Computed values

Task: estimate the r²SCAN result for the chromium nitride CrN in F-43m.
Answer: permittivity at 633 nm (ε1) -4.5 and permittivity at 633 nm (ε2) 16

Task: estimate the r²SCAN result for the Ba-Pd-Ga compound BaPdGa in Pbcm.
Answer: permittivity at 633 nm (ε1) -5.4 and permittivity at 633 nm (ε2) 20

Q: What does r²SCAN give for the strontium gold silicide SrAu2Si2 in P4/nmm?
A: The permittivity at 633 nm (ε1) is -4.5 and the permittivity at 633 nm (ε2) is 13.

Q: What does r²SCAN give for the strontium nickel zinc germanide SrNiZnGe2 in I-4m2?
A: The permittivity at 633 nm (ε1) is 7.8 and the permittivity at 633 nm (ε2) is 12.

Task: estimate the r2SCAN+rVV10 result for TlAg5Te4 in Immm.
Answer: permittivity at 633 nm (ε1) 5.5 and permittivity at 633 nm (ε2) 5.6

Q: What does r²SCAN give for ScS in P63/mmc?
A: The permittivity at 633 nm (ε1) is -4.7 and the permittivity at 633 nm (ε2) is 6.7.

Q: What does r²SCAN give for Hf3Pd2Si3 in Cmcm?
A: The permittivity at 633 nm (ε1) is 3.7 and the permittivity at 633 nm (ε2) is 22.

Task: estimate the r2SCAN+rVV10 result for the cobalt indium tin telluride CoInSn2Te in P4/mmm.
Answer: permittivity at 633 nm (ε1) 26 and permittivity at 633 nm (ε2) 33

Task: estimate the r²SCAN result for CuBSe2 in C2/m.
Answer: permittivity at 633 nm (ε1) -0.57 and permittivity at 633 nm (ε2) 5.2

Task: estimate the r2SCAN+U result for BaSrNiO4 in I4mm.
Answer: permittivity at 633 nm (ε1) 2.5 and permittivity at 633 nm (ε2) 3.6

Task: estimate the r²SCAN result for the Dy-Ir-In compound DyIrIn in P-62m.
Answer: permittivity at 633 nm (ε1) -1.5 and permittivity at 633 nm (ε2) 14

Task: estimate the r²SCAN result for the Pd-Au-Al compound Pd8Au2Al in C2/m.
Answer: permittivity at 633 nm (ε1) -11 and permittivity at 633 nm (ε2) 19

Task: estimate the r2SCAN+rVV10 result for the lanthanum hafnium selenide LaHf4Se8 in R-3m.
Answer: permittivity at 633 nm (ε1) 9.1 and permittivity at 633 nm (ε2) 1.5

Q: What does r²SCAN give for Pd3GaSn2 in Cmcm?
A: The permittivity at 633 nm (ε1) is -10 and the permittivity at 633 nm (ε2) is 12.

Task: estimate the r²SCAN result for Ca2Rh2Sn in C2/c.
Answer: permittivity at 633 nm (ε1) 0.33 and permittivity at 633 nm (ε2) 20

Task: estimate the r²SCAN result for Li4Cd in C2/m.
Answer: permittivity at 633 nm (ε1) -12 and permittivity at 633 nm (ε2) 2.8